stannite Cu₂HgSnSe₄ in I-42m, Bi incorporated on the Sn sublattice (Bi_Sn), 1 in 5 by GGA-PBEsol (remark: doubtful) → substitution energy 0.82 eV